Computed values

1. LaPdPtAl [P-6m2, #187]: r2SCAN meta-GGA energy of formation -1.07 eV/atom